Computed values

[r2SCAN meta-GGA] (100) monoclinic Al15Cu16AsSe16S16 surface (C2): surface energy per unit area = 1.1 J/m2
[HSE06 hybrid DFT] LiBa4Sb3O12 (Im-3m): computed energy band gap = 3.5 eV
[r2SCAN meta-GGA] Ta2ZnGa5 (P-4m2), (111) surface: work function = 4.4 eV
[r2SCAN meta-GGA] Ca3Ni2O7 (Cmc21), (100) surface: r2SCAN molecular adsorption energy of H2 = -0.09 eV
[HSE06 with spin-orbit coupling where it matters, averaged at 300 K, over all directions] tetragonal SnCdTl2Te4 (I-42m): avg. m_h* at the HSE06 level = 0.40 m_0
[r2SCAN meta-GGA] Zr4CoCu3 (P4/mmm): mass per unit volume = 7.45 g cm⁻³, decomposition energy ΔE_d (compound minus competing phases) = 46 meV per atom, cohesion energy = 5.04 eV per atom, D(E_F) = 0.71 per eV per atom
[r2SCAN meta-GGA] Ni5Si3 (P63/mcm), interstitial N: binding energy of an extra nitrogen atom to the host lattice = -1.95 eV, relaxation volume of one N interstitial = 11.4 Å³, total magnetic moment of the cell with one extra N atom relative to the pristine cell = 0.00 μ_B
[r2SCAN meta-GGA] (150) orthorhombic LaCaGe3 surface (Cmcm): surface energy per unit area = 0.7 J/m2
[r²SCAN+rVV10] (213) cadmium tin diphosphide chalcopyrite surface (remark: may be polar): surface energy per unit area = 1.0 J/m2
[r2SCAN meta-GGA] (110) cubic Rh6La2P surface (Fm-3m): work function = 3.7 eV
[r2SCAN meta-GGA] tetragonal Pt4Sr2SbAs2 (I-4m2): enthalpy of formation = -0.9 eV per atom
[r2SCAN meta-GGA] monoclinic AlGa3Zr3 (C2/m): net magnetization = 0.0 μ_B/atom